Computed values

Calculations on an O atom (bonded to 2 Ga and 1 Zn at 1.80 to 1.90 Å) in amorphous InGaZnO4 (cooled at 3 K/ps) (defect-free, quenched sample 4) with LAK on r²SCAN geometries (remark: such values missed their lab check; a learned potential made the glass) yield a ¹⁷O QCC (C_Q) of 5.12 MHz.

Calculations on the reaction 2 RuSi(s) + SiH4(g) → Ru2Si3(s) + 2 H2(g) with RPBE//rev-vdW-DF2 (remark: not checked against measurements) yield an electronic energy change of the reaction, ΔE of -0.56 eV, a reaction Gibbs energy at 200 °C with all gaseous species at partial pressures of 1 bar of -1.05 eV, a reaction Gibbs energy at 300 °C with all gaseous species at partial pressures of 1 bar of -1.14 eV and a reaction Gibbs energy at 400 °C with all gaseous species at partial pressures of 1 bar of -1.23 eV.

Calculations on an O atom (bonded to 4 Ga; to 3 Ga without the defect; 2.60 Å from the defect) at interstitial H (charge -1; as H on metal; nearest metals Zn at 1.7 Å, Ga at 1.9 Å, Ga at 2.5 Å, Ga at 2.8 Å and Zn at 3.1 Å) in amorphous phase of In-Ga-Zn-O with 1:2:1 cation stoichiometry with DFT-r2SCAN (remark: not checked against measurements; a learned potential made the glass; usually not the lowest form at this charge; includes a lasting rearrangement of the glass; without the cell's charged background, about 0.2 eV higher per unit of positive charge; with the core hole its sign may differ) yield an O 1s binding energy shift without final-state effects, relative to the O average in the defect-free film of 0.18 eV and an initial-state O 1s core-level shift (CLS) from the same atom's binding energy in the pristine structure of -0.15 eV.

Calculations on the gas-phase ion-pair formation e⁻ + MeCpH → C6H7⁺ (SMILES [CH2]C1=CC=CC1) + H⁻ + e⁻ (parent molecule: 1-methylcyclopentadiene) with CCSD(T)//ωB97X-D3(BJ) (remark: not checked against measurements) yield a thermochemical threshold at 0 K of 9.76 eV.

With r²SCAN-D4/SMD//B3LYP-D4 with no outer waters, we obtain for the aqueous equilibrium [Fe(H2O)6]³⁺ + S2O3²⁻ ⇌ [Fe(S2O3)(H2O)5]⁺ + H2O (ligand, in any protonation state: thiosulfate) (remark: the same calculation in ωB97M-V/SMD missed its lab check; the method's mean absolute error on like measurements is 8.8 log units) a lg K for complex formation at 25 °C of 24.6.

Calculations on the AlH3I* + ScI2* → AlH2I* + ScHI2* step on the (111) surface of Al3Sc with mixed Al/Sc termination with r²SCAN+rVV10//rev-vdW-DF2 (remark: this method puts whole depositions too far uphill; a pose with a barely broken bond is lower) yield a reaction energy with each species adsorbed separately of -0.59 eV.

With DD-r²SCAN, we obtain for iridium substituting for aluminum (IrAl) in α-alumina (space group #167) (spin-polarized, total moment 1 μB at charge state -1 and 2 μB at charge state -2) (remark: one charge is never the lowest (negative U); the spin is unsure) an ε(−1/−2) − Ev of 8.02 eV and an Ec − ε(−1/−2) of 2.13 eV.

With RPBE//PBE0-D3(BJ), we obtain for the gas-phase reaction Al(Me-amd)(CH3)2 → Al(Me-amd) + C2H6 (Me-amd: N,N'-dimethylacetamidinate) (remark: not checked against measurements) a ΔH_rxn at 298 K of 151.6 kJ/mol.

With DFT (LDA), we obtain for polar orthorhombic (Pca21) ZrO2 with Sc on 3.12% of the cation sites and F on 1.56% of the anion sites (stress-free, one quasi-random Zr31ScO63F cell, uniform polarization reversal through the tetragonal structure) (remark: not checked against measurements) a switching barrier Eb of 39.9 meV per formula unit, a ΔE between final and initial polarization states, E_final − E_initial, with dopants kept on their original sites of 3.6 meV per formula unit and a half the switched polarization along c of 54.9 μC cm⁻².

With r²SCAN on r²SCAN+rVV10 geometries, we obtain for a surface Ru atom (bonded to 2 H and 9 Ru; level with the adsorbate-free surface's top heavy atom; one of 2 alike) beside reacted CF2 (turned into CHF2 (with H from the slab, on Ru)) on Ru(0001), with a full layer of H in fcc hollows (coverage 0.99 per nm²) (remark: other products may be lower) a Bader charge on Ru in the ground state of 0.14 e, a Bader atomic charge q(Ru) in the core-hole final state, hole charge counted of -0.17 e and a difference between the highest and lowest initial-state Ru 3d5/2 shifts of like atoms of 0.10 eV.

With transition-state theory on r²SCAN+rVV10, we obtain for the reaction HfCl4 → HfCl3* + Cl* at a full inhibitor layer of butylphosphonic acid (bound by BuPO3H2 → PC4H10O3* + ½ H2; 5.9 per nm²), less one molecule per cell, on clean molybdenum (110) surface (1.54 nm² slab cell, gas phase at 10 Pa) (remark: not checked against measurements; a lower path may exist; an unconfirmed saddle; the product can fall back, so it assumes a further step that takes 1 s; the reference layer relaxed to a lower form; the top may be a constrained point on the way into the layer; with estimated vibrations) a base-10 logarithm of the per-site net rate in s⁻¹ at 150 °C, assuming no competing reactions of -27.1, a base-10 logarithm of the per-site net rate in s⁻¹ at 250 °C, assuming no competing reactions of -24.5 and a base-10 logarithm of the per-site net rate in s⁻¹ at 350 °C, assuming no competing reactions of -22.7.

With r²SCAN+rVV10 on rescaled rev-vdW-DF2 geometries, we obtain for C in place of one N atom 2.4 Å below the N-terminated ε-TaN(10-11) surface (remark: the same calculation in rev-vdW-DF2 missed its lab check on pure metals) a substitution energy (C taken from gaseous CH4 minus 2 H2, N returned to gaseous NH3 minus 3/2 H2) of 1.86 eV.

With DFT-r2SCAN, we obtain for WRh3 (space group #194) an a of 5.4669 angstrom and a unit-cell edge length c of 4.3412 angstrom. Experiment gives it a = 5.453, c = 4.35 Å (MgCd3 type, ordered by annealing at 1200 C, X-ray diffraction).

With scalar-relativistic r²SCAN, we obtain for the P + Ru system (two neutral atoms in free space) (lowest state found, a positive value means Ru is the positive end of the dipole) a dipole moment with the atoms 1.1 Å apart of 1.69 D, a dipole moment with the atoms 1.2 Å apart of -1.69 D, a dipole moment with the atoms 1.3 Å apart of -0.79 D, a dipole moment with the atoms 1.4 Å apart of -0.18 D, a dipole moment with the atoms 1.5 Å apart of 0.26 D and a dipole moment with the atoms 1.6 Å apart of 0.62 D.

Calculations on an O vacancy near the HfO2/SiO2/Si0.75Ge0.25(001) interface (Si0.75Ge0.25 strained to Si) (0.3 Å into the Si0.75Ge0.25 from interface 1, the upper (001) face of Si0.75Ge0.25 against SiO2, total charge 0, reaction: Si-Si + NH3 → Si-NH2 + H-Si) with HSE06 + transition-state theory with a kT/h prefactor (remark: one path at one site in one model; not checked against measurements) yield a base-10 logarithm of the zero-point-corrected forward rate in s⁻¹ at 125 °C of -32.9, a base-10 logarithm of the zero-point-corrected forward rate in s⁻¹ at 400 °C of -14.0, a log10 of the ZPE-corrected reverse rate constant in s⁻¹ at 125 °C of -3.5 and a log10 of the ZPE-corrected reverse rate constant in s⁻¹ at 400 °C of 3.4.

With PBEsol + Boltzmann transport with a constant mean free path, we obtain for CrB-type yttrium monosilicide (at the r2SCAN equilibrium geometry, lattice constants ordered c < a < b) (remark: the same calculation in r2SCAN missed its lab check; so anisotropic that a polycrystal's value can lie far from the mean) an ordinary Hall coefficient R0 at 295 K in a weak field parallel to a (negative for electron-like carriers) of 0.284 ×10⁻¹⁰ m³/C, an ordinary Hall coefficient R0 at 295 K in a weak field parallel to b (negative for electron-like carriers) of 1.88 ×10⁻¹⁰ m³/C, a 295 K low-field ordinary Hall coefficient (B along c, electrons negative, holes positive) of -0.290 ×10⁻¹⁰ m³/C and a direction-averaged ordinary low-field Hall coefficient RH at 295 K (negative for electrons) of 0.626 ×10⁻¹⁰ m³/C.

With B3LYP-D4/C-PCM, we obtain for the second transition state in the aqueous cleavage of the Si-O bond of Si(CH3)(OCH3)(CH2OC(O)(C(CH3)(=CH2)))-OCH3 by OH⁻ (3 further explicit waters, etchant at 1 mol/L, associative path; at this point: Si-O breaks) a Si-O bond distance (bond to the leaving group) of 2.450 angstrom and a magnitude of the imaginary wavenumber of 82 1/cm.

Calculations on a Cl atom (bonded to 3 W of the surface; one of 2 alike) of the adsorbed product of the step MoCl4* → MoCl3* + Cl* (earlier: MoCl5 dissociates at its bond to Cl) on adsorbate-free W(110) (θ = 0.88 nm⁻²) with r²SCAN ΔSCF on r²SCAN+rVV10 geometries (remark: its lab check passed, but had no case like this; the product may have lower forms) yield a Cl 2p3/2 core-electron binding energy (CEBE) from EF on a scale anchored to one measured line of 199.47 eV.

Calculations on titanium substituting for carbon (TiC) in 3C-silicon carbide (+2 charge state, Ti relaxes to an interstitial-like position next to the vacated site, phonon scattering by free carriers not included) with r²SCAN + T-matrix and Boltzmann transport (remark: this method missed its lab check on dopants that give free carriers; the defect's scattering is probably a little low; may not be converged in the phonon mesh) yield a phonon thermal conductivity at room temperature and a defect density of 1 × 10¹⁷ cm⁻³ of 503 W/(m K), a kL (300 K, defect conc. 1e18 cm⁻³) of 482 W/(m K), a lattice thermal conductivity at room temperature for a defect concentration of 1 × 10¹⁹ cm⁻³ of 371 W/(m K) and a κL at room temperature with 1 × 10²⁰ defects/cm³ of 193 W/(m K).

Calculations on substitutional potassium (KC) in cubic diamond (carbon) with DFT-r2SCAN yield a Q_Bader(K), q = +1 of 0.59 e, a Q_Bader(K), q = 0 of 0.55 e, a Q_Bader(K), q = -1 of 0.57 e and a Q_Bader(K), q = -2 of 0.52 e.

Calculations on the reaction N-H* + MoO2Cl2 → N-MoO2Cl* + HCl at a full inhibitor layer of 1,2-ethanedithiol (bound by ethanedithiol + NH2* → C2H5S2* + NH3; 3.4 per nm²) on amorphous Si3N4 surface with 4.3 NH2 nm⁻² and 4.3 NH nm⁻² (1.16 nm² slab cell, gas phase at 10 Pa) with transition-state theory on ωB97M-V//r²SCAN+rVV10 (remark: not checked against measurements; its edge-sharing tetrahedra may be unusually reactive; one patch of a glass that a learned potential made; the reference layer relaxed to a lower form; the slab has a lower form; with estimated vibrations) yield a base-10 logarithm of the per-site net rate in s⁻¹ at 250 °C, assuming no competing reactions of -8.8, a base-10 logarithm of the per-site net rate in s⁻¹ at 400 °C, assuming no competing reactions of -7.0 and a base-10 logarithm of the per-site net rate in s⁻¹ at 550 °C, assuming no competing reactions of -5.8.

With LAK on r²SCAN geometries, we obtain for an O atom (bonded to 1 In, 1 Ga and 1 Zn; to 2 In and 1 Ga without the defect; 3.79 Å from the defect) at an O vacancy (charge +2; the missing O was bonded to 2 In, 1 Ga and 1 Zn; nearest metals In at 2.0 Å, Zn at 2.3 Å, Ga at 2.3 Å, In at 2.7 Å and In at 3.4 Å) in amorphous phase of In-Ga-Zn-O with 4:2:3 cation stoichiometry (remark: such values missed their lab check; a learned potential made the glass; the structure isn't a minimum in HSE06) a ¹⁷O QCC (C_Q) of -3.10 MHz.

With PBEsol on HSE06 geometries, we obtain for the model's 59 O atoms bonded to two Si in the amorphous SiO2 in a stack of SiO2 on the polar faces of 4H-SiC (model 3) (remark: atoms' shifts narrowly missed their lab check; one small model of the interface) an average initial-state oxygen 1s core-level binding energy shift with respect to the mean line position within the amorphous SiO2 of -0.04 eV, a lowest initial-state shift ΔEB of the O 1s level relative to its mean in the interior of the amorphous SiO2 of -0.45 eV and a highest initial-state O 1s binding energy shift with respect to the average inside the a-SiO2 of 0.31 eV.

Calculations on the aqueous conversion of [Pb(H2O)6]²⁺ (distorted pentagonal pyramidal, singlet) to [Pb(H2O)5]²⁺ (square pyramidal, singlet) (equation balanced using liquid H2O) with r²SCAN-D4/SMD//B3LYP-D4 with no outer waters (remark: not checked against measurements) yield a ΔG° at 25 °C of -2.1 kJ/mol.

With ωB97M-V/C-PCM//B3LYP-D4, we obtain for the aqueous cleavage of the Ge-Si bond of Ge(SiH3)2(OH)-SiH3 (a cluster model of SiGe) by OH⁻ (3 further explicit waters, etchant at 1 mol/L, direct path with no adduct) (remark: this method missed its lab check; ωB97M-V's barriers for Ge and SiGe are far above those from measured etch rates) a Gibbs energy of activation at 25 °C taken as the largest increase from the reactants or any preceding minimum of 84.3 kJ/mol and a log10 of the reaction rate per bond in 1/s from the Eyring equation at 25 °C with 1 M etchant of -2.0.

Calculations on the vacancy–fluorine complex (V_Ge–F_i) in zinc-blende Si0.5Ge0.5 (an ordered alloy, charge -2, spin 1/2, about Cs symmetry, nucleus: Si with 4 Ge at 2.40 Å, 6.13 Å from the atom with the most spin, mean of 2 alike) with DFT-HSE06 yield a net spin within the atom's Voronoi cell of 0.011 electrons, a l = 0 projected spin population in the atom's PAW sphere of 0.001 electrons and a Np↑ − Np↓ in the atom's PAW sphere of 0.004 electrons.

With rev-vdW-DF2, we obtain for SiClI2 adsorbed on Si-terminated NiSi2(111) a net QTAIM charge on the adsorbate of -0.22 e, a Δφ on adsorption at 1.15 nm² per adsorbate of 0.14 eV and a highest harmonic wavenumber of the adsorbate of 498 1/cm.

Calculations on the gas-phase dissociation BH2F⁺ → BHF + H⁺ with ωB97M-V//ωB97X-D3(BJ) (remark: not checked against measurements) yield a ΔE_diss(0 K) of 6.11 eV.

Calculations on the gas-phase dissociation GaCl2(OPh)⁻ → GaCl(OPh)⁻ + Cl with ωB97M-V//ωB97X-D3(BJ) (remark: not checked against measurements) yield a ΔE_diss(0 K) of 2.93 eV.

Calculations on gaseous CF3CH2CH3 (name: 1,1,1-trifluoropropane) with PBE0-D3(BJ)//ωB97X-D3(BJ) yield an IP_vert of 12.56 eV and an adiabatic ionisation energy of 11.34 eV.

With r²SCAN+rVV10, we obtain for one V atom on free-standing monolayer 1H-MoS2 with a vacancy of one Mo and three of its S neighbours (cut from the upper face) (where it lands from below) a Bader effective charge of V, positive for electron loss of 1.19 e, a Hirshfeld spin moment of V of 0.68 Bohr magnetons, a total magnetisation of 1 Bohr magnetons, a minimum V–S separation of 2.24 angstrom and a minimum V–Mo separation of 2.98 angstrom.

With HSE06 on r²SCAN+rVV10 geometries, we obtain for layered hexagonal (held flat) AlN with Sc on 8.33% of the cation sites (clamped to the wurtzite phase's (0001) plane at -1% biaxial strain, one quasi-random Al44Sc4N48 cell) (remark: this method missed its lab check) a theoretical Eg (counting any defect levels) of 3.9 eV.